Task: estimate the a collision-limit estimate on PBE0-D3(BJ) result for the gas-phase reaction WCl5(SH) → WCl5 + SH (remark: not checked against measurements; spin-orbit coupling is treated only roughly).
Answer: log10(k∞,max/s⁻¹) at 200 °C 1.9, log10(k∞,max/s⁻¹) at 300 °C 4.6 and log10(k∞,max/s⁻¹) at 400 °C 6.5

Q: What does a collision-limit estimate on ωB97M-V//PBE0-D3(BJ) give for the gas-phase reaction [MgPh2]2 → 2 MgPh2 (remark: not checked against measurements)?
A: The log10(k∞,max/s⁻¹) at 200 °C is 3.8, the log10(k∞,max/s⁻¹) at 300 °C is 6.6 and the log10(k∞,max/s⁻¹) at 400 °C is 8.6.

Task: estimate the a collision-limit estimate on CCSD(T)//PBE0-D3(BJ) result for the gas-phase reaction GaH2(tBu) → GaH2 + tBu (remark: not checked against measurements).
Answer: log10(k∞,max/s⁻¹) at 200 °C -12.3, log10(k∞,max/s⁻¹) at 300 °C -7.0 and log10(k∞,max/s⁻¹) at 400 °C -3.3

Task: estimate the a collision-limit estimate on r2SCAN-D4//PBE0-D3(BJ) result for the gas-phase reaction NbF5(AsH3) → NbF5 + AsH3 (remark: not checked against measurements; at the collision or kT/h limit).
Answer: log10(k∞,max/s⁻¹) at 200 °C 13.0